Calculations on a (001) slab of MoScSi (space group Pnma) with DFT-r2SCAN yield an E_vac − EF of 3.69 eV.